DFT results

We ran MACE-MPA-0 (machine-learned potential) on In$_{2}$AlGaAs$_{3}$Sb (space group Pm) and found that its atomic volume is 28.0 Å^3/atom.
When YScAlN$_{3}$ (space group Pmmm) is calculated with PET-OMat-S (machine-learned potential), the atomic volume is 11.8 Å^3/atom.
We ran r2SCAN+D3(BJ) on a free-standing 2D crystal of beta-GaS (space group P6$_{3}$/mmc) (layer count 2) and found that its harmonic mean of the directional hole effective masses is 3.106 m₀.
When CoPd (space group C2/m) is calculated with BLYP, the magnetic moment is 1.08 μB per atom. When CoPd (phase not stated) is measured, the saturation moment per atom is 1.16 μB.
When the (11-20) surface of In3Ga2AsSb4 (space group R3m) (6.8 Å film) is calculated with GGA-PBE, the electron affinity χ is 4.35 eV.
When AlBN2 (space group P3m1) is calculated with HSE06@PBE, the calculated band gap E$_{g}$ is 5.54 eV.
When the (100) surface of GeSiO4 (space group Cmmm) (6.1 Å film) is calculated with HSE06@PBE, the electron affinity χ is 4.66 eV.
When the (100) surface of CsPbBr3 (space group I4/mcm) (7.9 Å film) is calculated with DFT-LDA, the surface energy γ is 0.17 J/m^2.